First-principles data

a polar o-phase (Pca21) ZrO$_2$ (001) film with 6 layers of metal ions and vacuum on both sides (polar axis c, with 1 × (Cl⁻ added on the positive face and H⁺ added on the negative face) per 27 Å² cell) was studied in r2SCAN+rVV10 (remark: not checked against measurements; sensitive to the arrangement of H; the k-mesh can miss a band edge), where its electron affinity from the bulk CBM at the positive polar surface equals 2.79 eV and its electron affinity (EA) based on the bulk conduction band edge, on the face with negative polarisation charge equals 2.48 eV.
a substrate-free film of 12 cation planes cut parallel to (110) from a halite-type GaN crystal (Fm-3m) (bare) was studied in r2SCAN+rVV10 (remark: not checked against measurements; it may have no barrier to the lower form; only metastable; the k-mesh can miss a band edge), where its χ (bulk CBM, two-surface average) equals 4.55 eV.
a free-standing (0001) film of 4 cation layers cut from wurtzite (P63mc) AlN (2×2 cell, with 3 × (F⁻ added on the positive face and H⁺ added on the negative face) per 33 Å² cell) was studied in one-shot HSE06 on r2SCAN+rVV10 orbitals and geometries (remark: not checked against measurements; sensitive to the arrangement of H; the k-mesh can miss a band edge), where its electron affinity from the bulk CBM at the positive polar surface equals 4.34 eV and its electron affinity (EA) based on the bulk conduction band edge, on the face with negative polarisation charge equals -0.53 eV.
a polar o-phase (Pca21) Hf$_{0.5}$Zr$_{0.5}$O$_2$ (100) film with 6 layers of metal ions and vacuum on both sides (polar axis c, Hf and Zr in alternate planes, with 2 HF taken up on each face per 26 Å² cell) was studied in HSE06 on r2SCAN+rVV10 geometries (remark: not checked against measurements; sensitive to the arrangement of H; the k-mesh can miss a band edge), where its electron affinity from the bulk CBM at the positive polar surface equals 2.68 eV and its electron affinity (EA) based on the bulk conduction band edge, on the face with negative polarisation charge equals 2.88 eV.
Within one-shot HSE06 on r2SCAN+rVV10 orbitals and geometries, an unsupported ultrathin film of alpha-phase Al$_2$O$_3$ (corundum, R$\bar{3}$c) consisting of 8 cation layers parallel to (01$\bar{1}$2) (indexed on a 4.8 × 4.8 × 13.0 Å cell, with 2 H2O taken up on each face per 24 Å² cell) (remark: not checked against measurements; sensitive to the arrangement of H; the k-mesh can miss a band edge) is found to have a χ (bulk CBM, two-surface average) of -0.55 eV.
an antipolar o-HfO$_2$ (001) film (Pbca, freestanding, 6 cation layers thick) (indexed on a 10.0 × 5.2 × 5.0 Å cell, at -3% biaxial strain, bare) was studied in r2SCAN+rVV10 (remark: not checked against measurements; the k-mesh can miss a band edge), where its χ (bulk CBM, two-surface average) equals 2.47 eV.
a freestanding anatase-phase (I41/amd) TiO$_2$ nanosheet with (001) faces and 3 cation layers (bare) was studied in r2SCAN+rVV10 (remark: not checked against measurements; the k-mesh can miss a band edge), where its χ (bulk CBM, two-surface average) equals 4.74 eV.